{"formula": "triclinic WAu₉Sn₂", "sg": "P1", "case": "near configuration", "xc": "r²SCAN", "shortest distance between the two W atoms [Å]": 2.444}
{"formula": "triclinic Hf₁₁WO₃", "sg": "P1̄", "case": "middle impurity pair", "xc": "PBEsol", "shortest distance between the two W atoms [Å]": 4.338}